Simulation summary

| formula | case | method | remark | result |
|---|---|---|---|---|
| the reaction Ru(tmm)(CO)3* → Ru(CH2C(CH)CH2)(CO)3* + H* on Ru(10-15) precovered with 8.9 NH per nm² | 1.69 nm² cell, tmm: trimethylenemethane | harmonic transition-state theory on r2SCAN+rVV10//rev-vdW-DF2 | the same calculation in rev-vdW-DF2 missed its lab check on clean surfaces' barriers; may be too fast, as any rise to the separated fragments isn't counted | base-10 logarithm of the forward reaction rate constant in s⁻¹ at 200 °C 2.3; base-10 logarithm of the forward reaction rate constant in s⁻¹ at 300 °C 4.2; base-10 logarithm of the forward reaction rate constant in s⁻¹ at 400 °C 5.5; log10(s_r) at 300 °C, with s_r the reactive sticking coefficient without blocking by the layer 0.0 |
| the reaction RhO(MeCp)* → RhO* + (MeCp)* on Rh(100) | - | harmonic transition-state theory on optB88-vdW//rev-vdW-DF2 | the same calculation in rev-vdW-DF2 missed its lab check on barriers; a bond is so stretched that an adsorbate may be little more than its pieces | base-10 logarithm of the forward reaction rate constant in s⁻¹ at 200 °C 6.1; base-10 logarithm of the forward reaction rate constant in s⁻¹ at 300 °C 7.2; base-10 logarithm of the forward reaction rate constant in s⁻¹ at 400 °C 8.0 |